Simulation summary

crystal & space group & method & energy of formation [eV per atom] & observed \\
\hline
ZrMnCo2Ir2Al2 & P-4m2 & r2SCAN meta-GGA & -0.71 & - \\
Sr₂Pt₃GaSn₄ & #115 & r2SCAN meta-GGA & -0.76 & - \\
TlGeClF₆ & #1 & r2SCAN meta-GGA & -2.13 & - \\
Mn & #229 & r2SCAN meta-GGA & 0.00 & Mn (β, P4332): formation enthalpy = 2 kJ/mol, or 0.021 eV/atom (298 K) \\
Sr₃O₂Cl₂ & #12 & r2SCAN+rVV10 & -2.93 & - \\
SbTe₃ & #12 & r2SCAN+rVV10 & 0.03 & - \\
BaSrInGa & #38 & r2SCAN meta-GGA & -0.47 & - \\
Y2(CO3)2(C2O4)·2H2O & Cmcm & r2SCAN+rVV10 & -1.95 & - \\
CaTiGe₃ & #194 & r2SCAN meta-GGA & -0.51 & - \\
Li₃BiO(OH)₄·2H₂O & #2 & r2SCAN+rVV10 & -1.38 & - \\
La₂Pd₄AuSi₃ & #115 & r2SCAN meta-GGA & -0.84 & - \\
VCr₃Rh₄ & #139 & r2SCAN meta-GGA & -0.21 & - \\
Ca₅Pd₃ & #140 & r2SCAN meta-GGA & -0.58 & - \\
Sr₂PdTiO₆ & #14 & r2SCAN meta-GGA & -2.54 & - \\
Ti₂MnPt & #123 & r2SCAN meta-GGA & -0.56 & - \\
RhIr₅B₄ & #12 & r2SCAN meta-GGA & -0.26 & - \\
Ba₂RhInN & #123 & r2SCAN+rVV10 & -0.52 & - \\
La₇CoCl₁₂ & #148 & r2SCAN+rVV10 & -2.26 & - \\
YScAgAu & F-43m & r2SCAN meta-GGA & -0.58 & - \\
ZrIr₂Zn & #123 & r2SCAN meta-GGA & -0.73 & - \\
Ba₄SrTa₃O₁₂ & #229 & r2SCAN meta-GGA & -3.17 & - \\
LiScOS & #14 & r2SCAN meta-GGA & -2.59 & - \\
Ca2Ni4Sb3As & P-4m2 & r2SCAN meta-GGA & -0.57 & - \\
FeSeO₄·H₂O & #15 & r2SCAN+U & -1.12 & - \\